Calculated properties

With HSE12, we obtain for the (11-20) surface of Ti4AlSiC2 (P-6m2) (7.6 Å film) (remark: doubtful: it includes the strain energy of another functional's geometry) a surface energy σ of 2.68 J/m2.
Calculations on the intermetallic MgLa3Al2(110) surface (P4/mmm, tetragonal) (film 5.3 angstroms in thickness) with WC (remark: doubtful: it includes the strain energy of another functional's geometry) yield a surface energy σ of 0.98 J/m2.